DFT results

Task: estimate the r²SCAN result for Sr2MgOsO6 [#87].
Answer: energy to give off O2 4.58 eV per molecule and mass that the first step gives off as O2 9.9 %

Q: What does r²SCAN give for Rb5TlO4 [#18] (remark: the crystal is unstable)?
A: The energy to give off O2 is 3.84 eV per molecule.

Q: What does r²SCAN give for Tl2RaBaO5 [#9]?
A: The energy to give off O2 is 2.82 eV per molecule and the mass that the first step gives off as O2 is 1.9 %.

Task: estimate the r²SCAN result for Ba2CaPuO6 [#14].
Answer: energy to give off O2 5.12 eV per molecule and mass that the first step gives off as O2 2.4 %

Task: estimate the r²SCAN result for platinum dioxide [#205] (remark: the crystal is unstable).
Answer: energy to give off O2 1.12 eV per molecule

Q: What does vdW-DF3-opt2 give for CuPO4 [#15] (remark: the crystal is unstable)?
A: The energy to give off O2 is -0.69 eV per molecule.

Task: estimate the r²SCAN result for Rb3IO5 [#63].
Answer: energy to give off O2 1.64 eV per molecule and mass that the first step gives off as O2 6.9 %

Q: What does r²SCAN give for RaO2 [I4/mmm]?
A: The energy to give off O2 is 1.69 eV per molecule and the mass that the first step gives off as O2 is 6.2 %.

Q: What does r²SCAN give for Li4TeO5 [#2]?
A: The energy to give off O2 is 4.01 eV per molecule and the mass that the first step gives off as O2 is 3.4 %.

Q: What does vdW-DF3-opt2 give for thortveitite-type copper pyroarsenate (remark: the crystal is unstable)?
A: The energy to give off O2 is 1.91 eV per molecule.

Q: What does r²SCAN give for double perovskite NaBa2IO6?
A: The energy to give off O2 is 3.17 eV per molecule and the mass that the first step gives off as O2 is 12.3 %.

Q: What does r²SCAN give for pyrite-type PbO2 [Pa-3] (remark: the crystal is unstable)?
A: The energy to give off O2 is 0.20 eV per molecule.

Q: What does a search for the first decomposition (r²SCAN+U), in part estimated by learned potentials give for Rb3MnO4 [#11] (remark: the crystal is unstable)?
A: The energy to give off O2 is 5.11 eV per molecule.

Task: estimate the r²SCAN+U result for Ra3CoO5 [#161] (remark: the crystal is unstable).
Answer: energy to give off O2 3.63 eV per molecule